* molybdenum rhenium selenide MoReSe4, sheet, -0.5% uniaxial strain along the shortest lattice vector: r2SCAN meta-GGA in-plane lateral strain 0.090 %
* BiSbTe3, sheet, +2% uniaxial strain along the shortest lattice vector: DFT (PBEsol) in-plane lateral strain -0.541 %
* NbSe2Cl2, sheet, uniaxial strain of +2% in the sheet plane, transverse to the shortest primitive vector: HSE06 hybrid DFT in-plane lateral strain -0.895 %
* hafnium zirconium titanium selenide HfZrTi2Se8, sheet, uniaxial strain of -0.5% in the sheet plane, transverse to the shortest primitive vector: HSE06 hybrid DFT in-plane lateral strain 0.102 %
* CuCl2 (copper(II) chloride), sheet, uniaxial strain of -1.2% in the sheet plane, transverse to the shortest primitive vector: r2SCAN meta-GGA in-plane lateral strain 0.092 %
* CrOCl (chromium(III) oxychloride), sheet, uniaxial strain of -0.5% in the sheet plane, transverse to the shortest primitive vector: r2SCAN meta-GGA in-plane lateral strain 0.079 %
* tungsten molybdenum rhenium sulfide WMo2ReS8, sheet, +2% uniaxial strain along the shortest lattice vector: r2SCAN meta-GGA in-plane lateral strain -0.630 %
* Sb2S3 (antimony trisulfide), sheet, +0.8% uniaxial strain along the shortest lattice vector: r2SCAN meta-GGA in-plane lateral strain -0.493 %
* Sb4SSeTe4, sheet, -2% uniaxial strain along the shortest lattice vector: r2SCAN meta-GGA in-plane lateral strain 0.941 %
* HfZrS2Te2, sheet, uniaxial strain of +1.5% in the sheet plane, transverse to the shortest primitive vector: r2SCAN meta-GGA in-plane lateral strain -0.272 %
* InGa2TeSe2, sheet, +3% uniaxial strain in its plane, at right angles to a shortest lattice vector: r2SCAN meta-GGA in-plane lateral strain -0.635 %